Computed values

Crystal & Space group & System & Functional & Static permittivity & experiment \\
\hline
K₂Cu₂SSe & Amm2 & - & PBEsol & 9 & - \\
YScNb₂O₈ & I4̄ & - & r2SCAN & 26 & - \\
α-vanadia & - & -0.5% (001) biaxial strain & r2SCAN & 16 & unstrained V2O5 (Pmmn): static permittivity 13.84 \\
Ba₂CaWO₆ (barium calcium tungsten oxide) & C2/m & -2% uniaxial deformation along [001] & PBEsol & 28 & - \\
Cs₂SeI₄ & I4/mmm & +1.5% (001) biaxial strain & r2SCAN+D4 & 7 & - \\
YTlGeCl6 & P312 & - & PBEsol & 14 & - \\
Sr₄PbSe₅ & I4/m & cell parameters taken from Sr₄PbS₅ & PBEsol & 15 & - \\
AlSnO₃ & P3̄1m & - & PBEsol & 11 & - \\